crystal & case & functional & remark & result \\
\hline
H* on Rh(111) precovered with 1.3 hfac/nm² & 1.57 nm² cell, hfac: hexafluoroacetylacetonate & r2SCAN+rVV10//rev-vdW-DF2 & the same calculation in rev-vdW-DF2 missed its lab check on clean surfaces; the slab's lower magnetic state isn't used; the clean surface's cell may differ in width & coverage-induced change in adsorption energy from the clean surface (positive if weaker) 0.03 eV \\
Cl/Si(100)-(2×1) (two Cl per dimer, one on each atom) & recoil ejection of Si from the surface, kick along the outward normal to the Si atom, which has 4 Si-Si bonds to the surface and lies 3.15 Å below the highest atom, 1.18 nm² cell at 0 K & r2SCAN molecular dynamics & this method missed its lab check on differences between elements' cohesive energies; it passes close to another atom & critical recoil energy 13.1 eV; ratio of the recoil energy threshold to the removal energy with atoms held fixed 1.47 \\
adlayer of tmeda on Al-terminated NiAl(100) & 1.0 nm² cell, tmeda: tetramethylethylenediamine & rev-vdW-DF2 & - & Φ at 1.0 adsorbates per nm² 2.47 eV; average QTAIM (Bader) charge per adsorbate at 1.0 nm⁻² -0.39 e; Φ at 2.0 adsorbates per nm² 1.99 eV; average QTAIM (Bader) charge per adsorbate at 2.0 nm⁻² -0.32 e; Φ at 3.0 adsorbates per nm² 1.77 eV; average QTAIM (Bader) charge per adsorbate at 3.0 nm⁻² -0.23 e \\
clean TiN(100) surface after uptake of 5.6 I atoms/nm² & 0.71 nm² cell & r2SCAN+rVV10 & - & avg. Bader partial charge, added I on 1 Ti -0.45 e; r(I-Ti), average bond length for added I atoms bonded to 1 Ti 2.641 angstrom \\